GGA-PBEsol gives the tetragonal MoO2(001) surface (4.7 Å thin film) (remark: doubtful) a maximum atom-resolved spin moment of 0.000 μB.

GGA-PBEsol gives a (001)-oriented film of Mo2W (approximately 13 Å thick, {110} in cubic notation, with cobalt replacing the outermost molybdenum) (remark: doubtful) a maximum atom-resolved spin moment of 1.058 μB.

r²SCAN predicts that a neutral vacant silicon site (VSi) (site 2 of 5) in Si5GeN8 (Pm) (calculated in a cell of 28 atoms) (remark: doubtful) has a maximum atom-resolved spin moment of 0.705 μB.

GGA-PBE predicts that VTiO4 (Cmcm) (remark: doubtful) has a maximum atom-resolved spin moment of 0.385 μB.

GGA-PBE predicts that Ti3YO6 (R3) has a maximum atom-resolved spin moment of 0.799 μB and an energy relative to the composition-weighted average of Y2O3 and Ti2O3 in their R-3c forms of 77.30 meV atom⁻¹.

PBEsol+D3 gives a neutral Ba vacancy in cubic BaF2 (Fm-3m) (24-atom cell) a maximum atom-resolved spin moment of 0.165 μB.

Experiment gives MnO (R-3m) an ordered moment of 4.7 μB (NaCl type, rhombohedrally distorted, for Mn). GGA-PBEsol gives MnO (R-3m) a maximum atom-resolved spin moment of 4.263 μB.

r2SCAN+rVV10 gives Mn4MgO6 (P-1) a maximum atom-resolved spin moment of 3.794 μB.

GGA-PBEsol gives a nitrogen-for-oxygen substitution (NO) in CaCl2-type GeO2 (Pnnm) ((100)-oriented, in-plane biaxial strain of -1%, 1 of 16 sites doped) (remark: doubtful) a maximum atom-resolved spin moment of 0.298 μB.

GGA-PBEsol gives AuBe5-type Ni5Zr a maximum atom-resolved spin moment of 0.218 μB.

GGA-PBE gives a neutral Hf vacancy in Hf2ZrTiO8 (P-42m) (24-atom cell) (remark: doubtful) a maximum atom-resolved spin moment of 0.492 μB.

GGA-PBEsol gives HfVO4 (P21) a maximum atom-resolved spin moment of 0.784 μB.

PBEsol+U predicts that the SnCrO4(100) surface (Cmmm) (6.5 Å thin film) has a maximum atom-resolved spin moment of 2.376 μB.

r²SCAN predicts that ilmenite CoMnO3 (remark: not the ground state) has a maximum atom-resolved spin moment of 2.982 μB.

GGA-PBEsol predicts that a bismuth-for-manganese substitution (BiMn) in rutile MnF2 (substitution level 1/8) has a maximum atom-resolved spin moment of 4.138 μB.

Experimentally, HoN (Fm-3m) has an ordered moment of 8.9 μB (rock salt, for Ho). LAK gives HoN (Fm-3m) (remark: not the ground state) a maximum atom-resolved spin moment of 3.870 μB.